Simulation summary

At the ωB97X-D3(BJ) level, gaseous TiF4(AsH3) (name: (arsine)tetrafluorotitanium) shows a shortest center-to-ligand Ti-F distance of 1.751 Å, a longest centre–ligand distance r_max(Ti–F) of 1.762 Å, a Ti-As internuclear distance of 2.903 Å, a minimum As-Ti-F angle of 79 °, a maximum As-Ti-F angle of 180 ° and a θ_min(F–Ti–F) of 101 °.
At the PBEsol level, the Ruddlesden-Popper form of Ba2ZrO4 (film with 0% biaxial strain in the (001) plane, P42/ncm symmetry, ideal Ruddlesden-Popper frame with a ≤ b, single-domain state at constant strain and 0 K) (remark: not checked against measurements; functionals give different space groups) shows a mean static dielectric constant ε_0 of 39.9, a static out-of-plane permittivity of 20.9, a total (electronic + ionic) dielectric constant along a of 49.4, a static ε_r along b of 49.4 and a static dielectric constant along c of 20.9.
According to r2SCAN, the recoil ejection of Cl from the surface of α-quartz SiO2(0001) with 9.7 geminal silanols per nm², then modified (OH replaced by Cl: 0.7 per nm²) (topmost Cl, bonded to 1 surface Si atom, initial velocity along the outward normal, 1.44 nm² supercell, T = 0 K) (remark: not checked against measurements) has an energy to remove a neutral Cl atom to infinity without relaxation of 5.06 eV.
At the PBEsol level, CsCl-type AlNi (r2SCAN-relaxed structure) shows a ⟨v_F⟩ of 7.72 ×10⁵ m/s.
According to ωB97X-D3(BJ), gaseous Ru(dmbd) (name: (2,3-dimethylbutadiene)ruthenium) has a shortest center-to-ligand Ru-C distance of 2.041 Å and a longest centre–ligand distance r_max(Ru–C) of 2.054 Å.
At the optB88-vdW//rev-vdW-DF2 level, SiClF2 adsorbed on the Si-terminated Mo5Si3(110) surface (remark: the same calculation in rev-vdW-DF2 missed its lab check) shows a ΔE_form (ref. HF(g), SiH4(g), HCl(g), H2(g)) of -4.44 eV.
According to HSE06, Cu on Si's site in 3C-SiC in F-43m (in its lowest form at each charge) (remark: the spin is unsure; not checked against measurements) has a lowest principal value of the defect elastic dipole, q = -1, Fermi energy at the valence-band maximum (expansion positive) of 3.0 eV, a middle of the three eigenvalues of the elastic dipole P, charge state q = -1, Fermi level pinned at the VBM, P > 0 for expansion of 3.0 eV and a P_max(q = -1, E_F = E_VBM), largest eigenvalue of the elastic dipole tensor (positive = expansion) of 10.8 eV.
At the TASK on r2SCAN geometries level, Ge (Fd-3m) with Ga on 0.781% of the Ge sites (3.4×10²⁰ cm⁻³) (periodic array of neutral dopants, at the undoped r2SCAN lattice, no spin-orbit coupling, conduction band edge taken at L) (remark: not checked against measurements) shows an impurity scattering potential for holes (rms matrix element times cell volume) at q = 0.48 Å⁻¹ and 0.28 eV from the valence band edge of 50 eV Å³.
At the PW6B95-D3(BJ)//ωB97X-D3(BJ) level, the gas-phase reaction Al(CH3CH(CH3)O)(CH3)2 + Si(OCH3)(OSiH3)3 → Al(CH3O)(CH3)2 + Si(OSiH3)3(OCH(CH3)2) (second reactant: a molecular model of a methoxy group; surface modeled: silica) (remark: not checked against measurements; the pair has a much lower bound form, so the molecule may stay on the site instead) shows a Δ_rH(298 K) of -3.9 kJ/mol.
According to ωB97M-V/C-PCM//B3LYP-D4, the aqueous cleavage of the Si-Si bond of SiH(GeH3)(SiH3)-SiH3 (a cluster model of SiGe) by HF2⁻ (3 further explicit waters, etchant at 1 mol/L, associative path) (remark: this method missed its lab check) has a Gibbs free energy of association of the separated reactants into the reactant complex at 25 °C of 42.0 kJ/mol, a ΔG‡(TS1) vs. separated reactants (Si–F formation, 25 °C) of 58.6 kJ/mol, a Gibbs energy of the addition intermediate at 25 °C measured from the isolated reactants of 56.6 kJ/mol, a Gibbs free energy of TS2 (Si–Si cleavage with 2 H transfers) relative to the separated reactants at 25 °C of 126.0 kJ/mol and a Gibbs free energy of the product complex relative to the separated reactants at 25 °C of -47.6 kJ/mol.
According to r2SCAN + Landauer transport, the Σ13 (431)[-111] symmetric tilt grain boundary in CsCl-type IrAl (remark: this method missed its lab check on pure metals' clean boundaries; may not be converged) has an AR of 9.48 fΩ m², an average probability of electron reflection of 74.6 % and an area-normalized Landauer conductance of 0.07874 ×10¹⁵ S/m².
At the PBEsol level, wurtzite ZnO co-doped with Li (25% of cation sites) and Al (25% of cation sites) (zero external stress, random alloy modelled by one Zn24Li12Al12O48 SQS, no domain walls) (remark: not checked against measurements) shows a stress-form piezoelectric constant (e33) of 1.29 C m⁻², a stress-form piezoelectric constant (e31) of -0.51 C m⁻², a stress-form piezoelectric constant (e15) of -0.48 C m⁻² and an e31,f of -1.08 C m⁻².
At the LDA level, polar orthorhombic (Pca21) Hf0.5Zr0.5O2 with Ge on 6.25% of the cation sites ((001) film at -3% biaxial strain, one quasi-random Hf15Zr15Ge2O64 cell, single domain, axis 1 the long one and 3 along the polarization as counted from fluorite) (remark: not checked against measurements) shows a stress-form piezoelectric constant (e31) of -0.74 C m⁻², a stress-form piezoelectric constant (e32) of -1.72 C m⁻², a stress-form piezoelectric constant (e15) of -0.05 C m⁻² and a stress-form piezoelectric constant (e24) of 0.75 C m⁻².
At the r2SCAN level, a carbon–magnesium defect pair (C_O–Mg_Hf) in monoclinic HfO4Zr in #7 (polar orthorhombic phase, Hf and Zr in alternate (001) planes, charge +2, on the O site with 2 Hf at 2.04 to 2.13 Å and 1 Zr at 2.17 Å, atom: O with 1 C at 1.30 Å, 1 Mg at 2.12 Å, 1 Zr at 2.38 Å and 1 Hf at 2.89 Å, 1.3 Å from the defect) shows a net Bader charge on O in the ground state of -1.31 e and an O Bader charge variation ΔQ with respect to the perfect lattice of 0.01 e.
According to LAK on r2SCAN geometries, an In atom (bonded to 5 O; to 6 O without the defect; 2.25 Å from the defect) at an O vacancy (charge 0; the missing O was bonded to 3 In; nearest metals In at 1.6 Å, In at 2.0 Å, In at 2.3 Å, In at 3.6 Å and In at 3.6 Å) in amorphous In-Zn-O with In:Zn = 2:1 (remark: such values missed their lab check, which had only other elements; a learned potential made the glass; it may ionize in a larger cell) has a C_Q(¹¹⁵In) of 177 MHz.
At the r2SCAN with HSE06 band edges level, a copper-on-titanium substitution in rhombohedral BaO3Ti (remark: a further charge may be stable; this method missed its lab check) shows a maximum stable charge state, q_max of 0.00 e and a lower limit of the stable charge states of -3 e.